Computed values

Q: What does PBEsol on rescaled r²SCAN geometries give for a freestanding 1.05 nm (110) film of cubic AlRu (Pm-3m, no. 221) (slab of 5 atomic layers, ordered F adlayer (7.9 atoms/nm²) on the top surface, 300 K, transport along [1-10]) (remark: not checked against measurements; functionals differ widely on its moments)?
A: The ballistic Landauer conductance per unit width at μ − EF = -0.2 eV is 11.8 G₀/nm, the ballistic Landauer conductance per unit width at μ − EF = -0.1 eV is 11.7 G₀/nm, the ballistic Landauer conductance per unit width at μ − EF = +0.1 eV is 8.49 G₀/nm and the ballistic Landauer conductance per unit width at μ − EF = +0.2 eV is 7.68 G₀/nm.

Task: estimate the PBEsol on rescaled r²SCAN geometries result for a freestanding 0.43 nm (0001) film of hexagonal WC (P-6m2, no. 187) (3 atomic layers, W-terminated on both sides, T = 300 K, transport along [11-20]) (remark: not checked against measurements; very sensitive to the Fermi level).
Answer: ballistic conductance per unit width 3.56 G₀/nm, ballistic conductance per unit area 0.650 ×10¹⁵ S/m², ballistic conductance per area normalized to the bulk value 2.14 and σ/σ_bulk in the constant relaxation time approximation with τ = τ_bulk 2.35

Q: What does RPBE on rescaled r²SCAN geometries give for a free-standing 0.44 nm thick (100) film of RuSi (Pm-3m) (3 atomic layers, both faces Si-terminated, 300 K, current along [010]) (remark: not checked against measurements)?
A: The ballistic conductance per unit width is 5.21 G₀/nm, the ballistic conductance per unit area is 0.914 ×10¹⁵ S/m², the ballistic conductance per area normalized to the bulk value is 2.06 and the σ/σ_bulk in the constant relaxation time approximation with τ = τ_bulk is 1.24.

Task: estimate the RPBE on rescaled r²SCAN geometries result for a freestanding 0.79 nm (001) film of tetragonal Mo2N (I41/amd, no. 141) (12 atomic layers, 300 K, current along the more conductive in-plane <100> axis) (remark: not checked against measurements).
Answer: ballistic conductance per unit width 6.97 G₀/nm, ballistic conductance per unit area 0.677 ×10¹⁵ S/m², ballistic conductance per area normalized to the bulk value 0.733 and σ/σ_bulk in the constant relaxation time approximation with τ = τ_bulk 0.931

Task: estimate the DFT (PBEsol) result for a freestanding 1.4 nm (110) film of cubic AlCo (Pm-3m, no. 221) (7 monolayers, 300 K, transport along [1-10]) (remark: not checked against measurements).
Answer: ballistic Landauer conductance per unit width at μ − EF = -0.2 eV 8.78 G₀/nm, ballistic Landauer conductance per unit width at μ − EF = -0.1 eV 8.03 G₀/nm, ballistic Landauer conductance per unit width at μ − EF = +0.1 eV 7.57 G₀/nm and ballistic Landauer conductance per unit width at μ − EF = +0.2 eV 10.2 G₀/nm

Q: What does RPBE on rescaled r²SCAN geometries give for a freestanding 1.1 nm (11-20) film of hexagonal Os (P63/mmc, no. 194) (8 monolayers, 300 K, transport along [0001]) (remark: not checked against measurements; the relaxation wasn't fully converged; functionals differ widely on its moments)?
A: The ballistic Landauer conductance per unit width at μ − EF = -0.2 eV is 13.7 G₀/nm, the ballistic Landauer conductance per unit width at μ − EF = -0.1 eV is 15.2 G₀/nm, the ballistic Landauer conductance per unit width at μ − EF = +0.1 eV is 14.6 G₀/nm and the ballistic Landauer conductance per unit width at μ − EF = +0.2 eV is 13.2 G₀/nm.

Task: estimate the PBEsol on rescaled r²SCAN geometries result for a free-standing 1.78 nm thick (111) film of Ir (Fm-3m) (8 atomic layers, with 7.8 F atoms/nm² adsorbed in an ordered layer on the top face, 300 K, current along [1-21]) (remark: not checked against measurements).
Answer: ballistic Landauer conductance per unit width at μ − EF = -0.2 eV 35.9 G₀/nm, ballistic Landauer conductance per unit width at μ − EF = -0.1 eV 35.0 G₀/nm, ballistic Landauer conductance per unit width at μ − EF = +0.1 eV 34.0 G₀/nm and ballistic Landauer conductance per unit width at μ − EF = +0.2 eV 34.5 G₀/nm

Q: What does r2SCAN meta-GGA give for a freestanding 0.68 nm (110) film of tetragonal WSi2 (I4/mmm, no. 139) (slab of 3 atomic layers, ordered N adlayer (5.6 atoms/nm²) on the top surface, 300 K, transport along [1-10]) (remark: not checked against measurements)?
A: The ballistic conductance per unit width is 5.85 G₀/nm, the ballistic conductance per unit area is 0.665 ×10¹⁵ S/m², the ballistic conductance per area normalized to the bulk value is 5.07, the σ/σ_bulk in the constant relaxation time approximation with τ = τ_bulk is 2.29 and the G_bal/G_bal,clean along the same crystal direction is 0.836.

Q: What does PBEsol + non-self-consistent spin-orbit coupling give for a freestanding 4.07 nm (111) film of cubic Pt (Fm-3m, no. 225) (18 monolayers, 300 K, transport along [1-21]) (remark: not checked against measurements)?
A: The ballistic Landauer conductance per unit width at μ − EF = -0.2 eV is 85.1 G₀/nm, the ballistic Landauer conductance per unit width at μ − EF = -0.1 eV is 87.0 G₀/nm, the ballistic Landauer conductance per unit width at μ − EF = +0.1 eV is 68.3 G₀/nm and the ballistic Landauer conductance per unit width at μ − EF = +0.2 eV is 60.9 G₀/nm.

Task: estimate the PBEsol on rescaled r²SCAN geometries result for a freestanding 0.5 nm (111) film of orthorhombic TiSi2 (Fddd, no. 70) (a < b < c, 8 atomic layers thick, both surfaces Si-terminated, cut 0.28 Å above the next Si plane, T = 300 K, transport along [1-10]) (remark: not checked against measurements; partly reconstructed from the ideal cut).
Answer: ballistic Landauer conductance per unit width at μ − EF = -0.2 eV 2.30 G₀/nm, ballistic Landauer conductance per unit width at μ − EF = -0.1 eV 2.45 G₀/nm, ballistic Landauer conductance per unit width at μ − EF = +0.1 eV 1.74 G₀/nm and ballistic Landauer conductance per unit width at μ − EF = +0.2 eV 1.46 G₀/nm

Task: estimate the RPBE on rescaled r²SCAN geometries result for a freestanding 1.76 nm (111) film of cubic Rh (Fm-3m, no. 225) (8 monolayers, 300 K, transport along [10-1]) (remark: not checked against measurements; the relaxation wasn't fully converged; functionals differ widely on its moments).
Answer: ballistic conductance per unit width 39.9 G₀/nm, ballistic conductance per unit area 1.74 ×10¹⁵ S/m², ballistic conductance per area normalized to the bulk value 0.768 and σ/σ_bulk in the constant relaxation time approximation with τ = τ_bulk 0.630

Task: estimate the PBEsol + non-self-consistent spin-orbit coupling on rescaled r²SCAN geometries result for a freestanding 1.36 nm (110) film of tetragonal MoSi2 (I4/mmm, no. 139) (6 monolayers, 300 K, transport along [1-1-1]) (remark: not checked against measurements).
Answer: ballistic conductance per unit width 5.52 G₀/nm, ballistic conductance per unit area 0.315 ×10¹⁵ S/m², ballistic conductance per area normalized to the bulk value 2.03 and σ/σ_bulk in the constant relaxation time approximation with τ = τ_bulk 1.23

Task: estimate the PBEsol + non-self-consistent spin-orbit coupling on rescaled r²SCAN geometries result for a free-standing 1.04 nm thick (100) film of RhAl (Pm-3m) (7 atomic layers, both faces Al-terminated, 300 K, current along [010]) (remark: not checked against measurements; the relaxation wasn't fully converged; functionals differ widely on its moments; run without spin, though it may be magnetic).
Answer: ballistic Landauer conductance per unit width at μ − EF = -0.2 eV 7.28 G₀/nm, ballistic Landauer conductance per unit width at μ − EF = -0.1 eV 9.00 G₀/nm, ballistic Landauer conductance per unit width at μ − EF = +0.1 eV 12.6 G₀/nm and ballistic Landauer conductance per unit width at μ − EF = +0.2 eV 13.5 G₀/nm

Q: What does RPBE on rescaled r²SCAN geometries give for a freestanding 1.88 nm (10-10) film of hexagonal Ru (P63/mmc, no. 194) (16 atomic planes, top and bottom Ru-terminated and truncated 0.78 Å above the next plane, [0001] transport at 300 K) (remark: not checked against measurements; functionals differ widely on its moments)?
A: The ballistic conductance per unit width is 27.0 G₀/nm, the ballistic conductance per unit area is 1.10 ×10¹⁵ S/m², the ballistic conductance per area normalized to the bulk value is 0.670, the σ/σ_bulk in the constant relaxation time approximation with τ = τ_bulk is 0.426 and the majority-spin fraction of the ballistic conductance is 53 %.

Task: estimate the RPBE on rescaled r²SCAN geometries result for a freestanding 0.57 nm (110) film of tetragonal Al2Cu (I4/mcm, no. 140) (5 atomic layers, Al termination on both faces, as-cut d12 = 1.35 Å to the subsurface Al layer, ordered F overlayer on the top face, coverage 4.9 atoms nm⁻², T = 300 K, I ∥ [1-1-1]) (remark: not checked against measurements).
Answer: ballistic Landauer conductance per unit width at μ − EF = -0.2 eV 4.32 G₀/nm, ballistic Landauer conductance per unit width at μ − EF = -0.1 eV 4.78 G₀/nm, ballistic Landauer conductance per unit width at μ − EF = +0.1 eV 5.32 G₀/nm and ballistic Landauer conductance per unit width at μ − EF = +0.2 eV 4.53 G₀/nm

Task: estimate the PBEsol + non-self-consistent spin-orbit coupling on rescaled r²SCAN geometries result for a freestanding 1.12 nm (100) film of orthorhombic PtSi (Pnma, no. 62) (16 atomic layers thick, terminated on each side by Si 0.96 Å above the next Pt plane before relaxation, current in the [001] direction at 300 K) (remark: not checked against measurements).
Answer: ballistic conductance per unit width 3.21 G₀/nm, ballistic conductance per unit area 0.222 ×10¹⁵ S/m², ballistic conductance per area normalized to the bulk value 0.571 and σ/σ_bulk in the constant relaxation time approximation with τ = τ_bulk 0.336

Task: estimate the RPBE on rescaled r²SCAN geometries result for a freestanding 3.02 nm (111) film of cubic W (Im-3m, no. 229) (33 monolayers, 300 K, transport along [1-21]) (remark: not checked against measurements).
Answer: ballistic Landauer conductance per unit width at μ − EF = -0.2 eV 19.1 G₀/nm, ballistic Landauer conductance per unit width at μ − EF = -0.1 eV 16.8 G₀/nm, ballistic Landauer conductance per unit width at μ − EF = +0.1 eV 17.0 G₀/nm and ballistic Landauer conductance per unit width at μ − EF = +0.2 eV 18.8 G₀/nm

Q: What does PBEsol + non-self-consistent spin-orbit coupling on rescaled r²SCAN geometries give for a freestanding 1.75 nm (0001) film of hexagonal MoP (P-6m2, no. 187) (11 atomic layers, Mo-terminated on both sides, T = 300 K, transport along [1-100]) (remark: not checked against measurements)?
A: The ballistic conductance per unit width is 13.9 G₀/nm, the ballistic conductance per unit area is 0.621 ×10¹⁵ S/m², the ballistic conductance per area normalized to the bulk value is 1.00 and the σ/σ_bulk in the constant relaxation time approximation with τ = τ_bulk is 0.618.

Task: estimate the PBEsol on rescaled r²SCAN geometries result for a freestanding 0.5 nm (100) film of tetragonal NbP (I41md, no. 109) (3 monolayers, 300 K, transport along [010]) (remark: not checked against measurements; functionals differ widely on its moments).
Answer: ballistic Landauer conductance per unit width at μ − EF = -0.2 eV 3.25 G₀/nm, ballistic Landauer conductance per unit width at μ − EF = -0.1 eV 2.59 G₀/nm, ballistic Landauer conductance per unit width at μ − EF = +0.1 eV 4.18 G₀/nm and ballistic Landauer conductance per unit width at μ − EF = +0.2 eV 3.94 G₀/nm

Q: What does r2SCAN meta-GGA give for a freestanding 0.84 nm (001) film of orthorhombic NiSi (Pnma, no. 62) (12 atomic layers thick, terminated on each side by Si 0.59 Å above the next Ni plane before relaxation, current in the [100] direction at 300 K) (remark: not checked against measurements; a slightly lower magnetic state may exist)?
A: The ballistic conductance per unit width is 5.35 G₀/nm, the ballistic conductance per unit area is 0.496 ×10¹⁵ S/m², the ballistic conductance per area normalized to the bulk value is 0.766 and the σ/σ_bulk in the constant relaxation time approximation with τ = τ_bulk is 0.432.

Q: What does PBEsol on rescaled r²SCAN geometries give for a freestanding 0.65 nm (11-20) film of hexagonal Pd2Si (P-62m, no. 189) (10 atomic planes, asymmetric terminations, upper surface ending in Pd and cut 0.44 Å above the next Pd plane, 300 K, current parallel to [1-100]) (remark: not checked against measurements)?
A: The ballistic Landauer conductance per unit width at μ − EF = -0.2 eV is 4.08 G₀/nm, the ballistic Landauer conductance per unit width at μ − EF = -0.1 eV is 4.10 G₀/nm, the ballistic Landauer conductance per unit width at μ − EF = +0.1 eV is 3.13 G₀/nm and the ballistic Landauer conductance per unit width at μ − EF = +0.2 eV is 2.64 G₀/nm.

Q: What does PBEsol on rescaled r²SCAN geometries give for a free-standing 2.9 nm thick (110) film of Mo (Im-3m) (13 atomic layers, with 7.1 N atoms/nm² adsorbed in an ordered layer on the top face, 300 K, current along [001]) (remark: not checked against measurements)?
A: The ballistic conductance per unit width is 35.6 G₀/nm, the ballistic conductance per unit area is 0.960 ×10¹⁵ S/m², the ballistic conductance per area normalized to the bulk value is 0.732, the σ/σ_bulk in the constant relaxation time approximation with τ = τ_bulk is 0.590 and the G_bal/G_bal,clean along the same crystal direction is 0.717.

Q: What does RPBE on rescaled r²SCAN geometries give for a free-standing 0.43 nm thick (110) film of Al3Sc (Pm-3m) (3 atomic layers, both faces Al-terminated, 300 K, current along [1-10]) (remark: not checked against measurements; functionals differ widely on its moments)?
A: The ballistic conductance per unit width is 3.37 G₀/nm, the ballistic conductance per unit area is 0.596 ×10¹⁵ S/m², the ballistic conductance per area normalized to the bulk value is 1.06, the σ/σ_bulk in the constant relaxation time approximation with τ = τ_bulk is 0.862 and the ballistic conductance fraction max(G↑, G↓)/(G↑ + G↓) is 55 %.

Q: What does RPBE on rescaled r²SCAN geometries give for a freestanding 1.8 nm (110) film of cubic TiN (Fm-3m, no. 225) (12 monolayers, 300 K, transport along [001]) (remark: not checked against measurements; functionals differ widely on its moments)?
A: The ballistic conductance per unit width is 23.3 G₀/nm, the ballistic conductance per unit area is 0.996 ×10¹⁵ S/m², the ballistic conductance per area normalized to the bulk value is 0.906 and the σ/σ_bulk in the constant relaxation time approximation with τ = τ_bulk is 0.742.